Crystal, Space group, System, Method, Remark, Result
Si-I, -, "substitutional Pt atom, μ_tot(q = 0) = 0 μB, μ_tot(q = -1) = 1 μB", HSE06 hybrid DFT, "the spin is unsure; other motions may carry the capture; the carrier changes its orbital on the way; such barriers missed their lab check, and real ones can be far lower", Marcus barrier for valence-band hole capture by the -1 charge state 0.98 eV
monoclinic ZrO2, P2_1/c, "Zr-site W, μ_tot(q = 0) = 2 μB, μ_tot(q = -1) = 3 μB", HSE06 hybrid DFT, "the host also self-traps holes; from an extrapolated curve; such barriers missed their lab check, and real ones can be far lower", Marcus barrier for valence-band hole capture by the -1 charge state 2.44 eV
4H-SiC, P6_3mc, "Si-site Rh, hexagonal Si site, spin moment 0 μB in charge state +1 and 1 μB in charge state 0", DD-r²SCAN, "such barriers missed their lab check, and real ones can be far lower", "E_b (Marcus), electron capture, q = +1 1.67 eV; classical thermal barrier for hole capture from the 1D configuration-coordinate model, starting charge state 0 1.78 eV; Marcus barrier for valence-band hole capture by the 0 charge state 1.43 eV"
diamond-cubic Ge, -, "vacancy paired with F in an interstitial position, μ_tot(q = 0) = 1 μB, μ_tot(q = -1) = 2 μB", HSE06 hybrid DFT, "the spin is unsure; such barriers missed their lab check, and real ones can be far lower", "E_b (Marcus), electron capture, q = 0 0.30 eV; Marcus barrier for valence-band hole capture by the -1 charge state 0.09 eV"